According to r²SCAN, Pd diffusing interstitially in ferroelectric orthorhombic hafnium(IV) oxide (path: the lowest for long-range travel along one line, charge 0) (remark: a rival form or path lies close; it may have changed its form; not checked against measurements) has a migration energy at +2% biaxial strain in the (001) plane of 0.534 eV. At the r²SCAN level, Be migration by the interstitial mechanism in CuAu-I ordered InGaAs2 in P-4m2 (an ordered alloy, path: the lowest for long-range travel within one plane, charge +2) (remark: a rival form or path lies close; it may have changed its form; not checked against measurements) shows a migration energy at +2% biaxial strain in the (001) plane of 0.910 eV. According to r²SCAN, C migration by the interstitial mechanism in wurtzite BeO in P63mc (path: the lowest for long-range travel, charge -2) (remark: a rival form or path lies close; it may have changed its form; not checked against measurements) has a migration energy at +2% biaxial strain in the (001) plane of 1.210 eV.